Calculated properties

| crystal | space group | system | method | work function [eV] |
|---|---|---|---|---|
| Zr2Nb2C3 | C2/m | (201) facet | DFT-r2SCAN | 3.48 |